vdW-DF-cx run on Ag1 Ca4 Mg3 Sr4 in P1, #1 (remark: doubtful: it includes the strain energy of another functional's geometry) finished: energy of mixing from SrCaAg and SrCaMg in the C2/m structure = 19.79 meV/atom